Task: estimate the r2SCAN on r2SCAN+rVV10 geometries result for an N atom (in C6H16HfN2; bonded to 2 C and Hf, and to Si of the surface) of reacted Hf(NEtMe)4 (split into C6H16HfN2 (on O and Si) and 2 × C3H8N (on Si)) on dried a-SiO2 slab with a free OH coverage of 1.4 nm⁻² and strained Si exposed at the surface (adsorbate coverage of 0.69 per nm²) (remark: one small patch, and a learned potential made the glass; the surface is metastable, as it has a lower form; other products may be lower).
Answer: net Bader charge of the nitrogen atom in the ground state -1.54 e, final-state Bader charge of N, including the core-hole charge -1.34 e and adsorbate Bader electron gain in the core-hole state (overstates charge transfer) 0.20

Q: What does r2SCAN on HSE06 geometries give for Ru on Zn's site in wurtzite ZnO in P63mc (charge +1, spin 5/2, about C3v symmetry, nucleus: Zn with 4 O at 1.95 to 2.02 Å, 3.29 Å from the atom with the most spin, mean of 3 alike) (remark: the isotropic part lacks core polarization)?
A: The a_iso(⁶⁷Zn) is 0.62 MHz and the ⁶⁷Zn anisotropic hyperfine constant b (A∥ = a + 2b) is 0.23 MHz.

Task: estimate the harmonic transition-state theory on rev-vdW-DF2 result for the elementary step CH2CH* + * → CH2C* + H* on Ir(211) (remark: this method missed its lab check on barriers).
Answer: lg(k_fwd/s⁻¹) at 200 °C 8.1, lg(k_fwd/s⁻¹) at 300 °C 9.0, lg(k_fwd/s⁻¹) at 400 °C 9.6 and log10 of the reverse rate coefficient in s⁻¹ per surface site at 300 °C, for unit coverages of the reacting species 6.7

Task: estimate the ωB97M-V//ωB97X-D3(BJ) result for the gas-phase dissociative ionization e⁻ + HfMe(NMe2)2 → HfMe(NMe2)⁺ + NMe2 + 2 e⁻ (remark: not checked against measurements).
Answer: thermochemical threshold at 0 K 9.97 eV

Task: estimate the PBE0-D3(BJ)//ωB97X-D3(BJ) result for the gas-phase dissociative electron attachment e⁻ + SbHMe → SbH + CH3⁻ (remark: not checked against measurements).
Answer: thermochemical threshold at 0 K 2.28 eV

Task: estimate the HSE06 on r2SCAN geometries result for an O atom (neighbours Ga at 1.80 Å (which has 4 O), Zn at 1.98 Å (4 O), In at 2.06 Å (3 O); 1.76 Å from the defect) at an O vacancy (charge +1; the missing O was bonded to 3 In and 1 Ga; nearest metals Ga at 2.2 Å, In at 2.3 Å, In at 2.4 Å, In at 2.8 Å and In at 3.0 Å) in InGaZnO4 (amorphous, low density, 5.53 g/cm³) (remark: not checked against measurements; a learned potential made the glass; this form is never the stable one in HSE06).
Answer: isotropic component of the ¹⁷O hyperfine tensor -34.4 MHz, principal ¹⁷O HFCC (smallest in magnitude) -21.7 MHz, ¹⁷O HFC tensor principal value of intermediate magnitude -22.1 MHz and ¹⁷O hyperfine principal value (largest in magnitude) -59.5 MHz

Task: estimate the RPBE on rescaled rev-vdW-DF2 geometries result for In in place of one Mo atom 2.1 Å below the Mo(110) surface (remark: the same calculation in rev-vdW-DF2 missed its lab check on pure metals).
Answer: In-on-Mo defect formation energy E_f (chemical potentials: gas-phase InH3 − 3/2 H2 for In, elemental solid for Mo) -0.40 eV and E_segr from a like site at 4.4 Å depth to this site (negative if exothermic) 0.21 eV

Task: estimate the r2SCAN+rVV10 result for the band of the Si-H stretch of SiH bonded to Cl and two Si (one mode per cell) at the reacting site before the step Cl* + H* → HCl(g) (with both atoms from the first of two neighbouring top atoms that aren't dimerised (SiH-Cl and SiH-H); each site atom also has an outer H) on otherwise H-covered Si(001)-2×1 (2.4 nm² cell) (remark: not checked against measurements; this method's intensities are noisy on Si and Ge, and weak ones by twofold or more).
Answer: absolute IR intensity A per cell (E-field perpendicular to the surface) 0.8 km/mol

Task: estimate the ωB97X-D3(BJ) result for the gas-phase ligand exchange Zn(C2H5)2 + Si2H6 → ZnH(C2H5) + CH3CH2SiH2SiH3.
Answer: reaction entropy ΔS_r (298 K, 1 bar) 9.4 J/(mol K) and ΔZPE_rxn 0.4 kJ/mol

Task: estimate the HSE06 on r2SCAN+rVV10 geometries result for a vacancy of O at the 180° domain wall on (010) in polar orthorhombic (Pca21) ZrO2 (with the tetragonal pattern reversed and the polar layers in register, which is locally Pbca, charge 0, defect at (0.25, 0.25, 0.25) of the non-polar parent's cell, 4-fold O site, one defect per 54 Å² of wall, wall moving with oxygen crossing the cation plane) (remark: not checked against measurements).
Answer: E_b (wall step through the defect, easier direction) 0.797 eV, activation energy for the domain wall to step through the defect (harder direction) 0.817 eV, overall activation energy for the domain wall to cross the defect, easier direction 0.797 eV, overall energy barrier for the domain wall to pass the defect, harder direction 0.817 eV and intrinsic domain-wall motion barrier (no defect) for the same wall area 0.768 eV

Task: estimate the hybrid DFT (HSE06) result for the W_Al defect in monoclinic GaAl7N8 in Cm, no. 8 (chemically ordered alloy, 4b site, 4 N neighbors, mean bond length 1.89 Å).
Answer: minimum W–N interatomic distance in charge state 0 2.00 Å, Δr(W) from the lattice site, q = 0 0.21 Å, minimum W–N interatomic distance in charge state -1 2.05 Å, Δr(W) from the lattice site, q = -1 0.51 Å, minimum W–N interatomic distance in charge state -2 2.11 Å and Δr(W) from the lattice site, q = -2 0.26 Å

Q: What does r2SCAN+rVV10 give for a free-standing (111) slab of polar orthorhombic (Pca21) HfO2 with 5 cation layers (c as the polar axis, 1 O removed from each side per 45 Å² cell, 2 Cl added for every O removed) (remark: not checked against measurements)?
A: The mean bond length of Cl bound to 1 cation (at the polarization's negative face) is 2.37 Å, the mean Bader charge of Cl bound to 1 cation (at the polarization's negative face) is -0.63 e, the ⟨M–Cl⟩ bond length of 3-coordinated Cl at the negative polar (P⁻) termination is 2.81 Å, the Bader charge averaged over Cl atoms bound to 3 cations on the face with negative polarization charge is -0.69 e, the ⟨M–O⟩ bond length of 3-coordinated O at the negative polar (P⁻) termination is 2.14 Å and the Bader charge averaged over O atoms bound to 3 cations on the face with negative polarization charge is -1.31 e.

Q: What does DFT (r2SCAN) give for the B_i defect in GaN?
A: The minimum B–N interatomic distance in charge state +3 is 1.51 Å, the minimum B–N interatomic distance in charge state +1 is 1.28 Å, the minimum B–N interatomic distance in charge state 0 is 1.32 Å and the minimum B–N interatomic distance in charge state -1 is 1.39 Å.

Q: What does LAK + a wind-force scattering model give for the Sn solute–vacancy exchange jump into a neighboring Ru site of hexagonal Ru in P6_3/mmc, no. 194 (jump distance 2.64 Å, fractional displacement (0.33, 0.67, 0.5)) (remark: the same calculation in r2SCAN missed its lab check; its sign is often wrong in transition metals)?
A: The K (= Z*_w·ρ, j ∥ jump direction, negative along the electron flow) is 92 μΩ·cm.

Q: What does r2SCAN+rVV10 give for clean NiSi(010) with adsorbed NH2, face indexed in Pnma with b the shortest axis (molecular adsorption, coverage 0.89 nm⁻²) (remark: the thin slab distorts; the surface is metastable, as it has a lower form)?
A: The adsorbate charge state from Bader charge analysis (net charge, electron gain negative) is -0.77 e, the change in surface work function due to the adsorbate is -0.33 eV and the magnitude of the net Hirshfeld spin moment on the adsorbate is 0.00 μB.

Task: estimate the rev-vdW-DF2 on r2SCAN+rVV10 geometries result for the reaction Si-O + H2O → Si-OH + H-O of one molecule with one Si-O bond in non-crystalline Hf2Si2O5N2 (one site selected for a low-lying transition state and product, d(Si–O) = 1.62 Å, ∠Si–O–Si = 132°, attacked Si with 3 O and 1 N neighbors, leaving O with 2 Si) (remark: barely checked against measurements; a learned potential made the glass; other bonds change too; probably about 0.2 eV too low, to judge by coupled cluster on molecules; the search is unsure in glasses with a metal; includes a lasting rearrangement of the glass).
Answer: transition-state energy relative to the gas-phase molecule and pristine glass 0.37 eV

Task: estimate the r2SCAN-D4//PBE0-D3(BJ) result for the gas-phase reaction Hf(CH3)2Cp2 → Hf(CH2)Cp2 + CH4 (remark: not checked against measurements).
Answer: reaction enthalpy at 298 K 169.9 kJ/mol

Task: estimate the r2SCAN+rVV10 result for BMe3 adsorbed on TiN(111), with a full layer of NH in the places of the next N (coverage 1.08 per nm², intact) (remark: an idealized termination).
Answer: surface distortion energy 0.01 eV, adsorbate distortion energy 0.00 eV, adsorbate-surface interaction energy relative to the deformed fragments -0.45 eV and nonlocal correlation contribution to the adsorption energy (dispersion) -0.31 eV

Task: estimate the DD-RSH-CAM result for the Gd_Mo defect in 2H-MoS2 (remark: a charge may not be stable; this method missed its lab check; 4f levels left out).
Answer: transition level ε(-3/-2) measured from the VBM 1.43 eV and transition level ε(-3/-2) measured down from the CBM 0.04 eV

Task: estimate the DFT (r2SCAN) result for CoSi2 in Fm-3m (fluorite-type structure, under a constant hydrostatic pressure of 8 GPa, in tension along [100], other stresses relaxed, stress and strain counted from the hydrostatic state) (remark: run without spin, though a magnetic state lies lower at the highest stress; past the first instability in r2SCAN).
Answer: volume change at 60% tensile strain 26.9 %, volume change at 62.5% tensile strain 28.4 %, volume change at 65% tensile strain 30.1 %, volume change at 67.5% tensile strain 31.6 % and volume change at 70% tensile strain 33.3 %

Task: estimate the r2SCAN+rVV10//rev-vdW-DF2 result for the reaction Cu(hfac)2* → Cu(hfac)* + hfac* on Al-terminated θ-CuAl2(001) precovered with 2.7 C2H5 per nm² (1.83 nm² cell, hfac: hexafluoroacetylacetonate) (remark: the same calculation in rev-vdW-DF2 missed its lab check on clean surfaces' barriers; the surface itself rearranges; DFT didn't follow the whole path; it binds differently on the clean surface).
Answer: coverage-induced shift of the transition-state energy from its clean-surface value, both relative to the gas phase 0.14 eV

Task: estimate the ωB97X-D3(BJ) result for gaseous n-Si4H10 (name: tetrasilane).
Answer: r(Si–H) 1.488 Å and r(Si–Si) 2.328 Å

Q: What does scalar-relativistic ωB97M-V give for an isolated pair of neutral F and Ru atoms (lowest electronic state found, relative to the separate atoms) (remark: not checked against measurements)?
A: The energy relative to the separated atoms at R = 0.5 Å is 790.9 eV, the energy relative to the separated atoms at R = 0.6 Å is 425.8 eV, the energy relative to the separated atoms at R = 0.7 Å is 233.3 eV, the energy relative to the separated atoms at R = 0.8 Å is 132.9 eV, the energy relative to the separated atoms at R = 0.9 Å is 78.51 eV and the energy relative to the separated atoms at R = 1 Å is 46.80 eV.

Q: What does optB88-vdW//rev-vdW-DF2 give for the elementary step CH2C(CH)O* + * → CH2C(C)O* + H* on Pt(111) (remark: not checked against measurements)?
A: The energy change of the surface reaction, each species adsorbed on its own is 0.06 eV.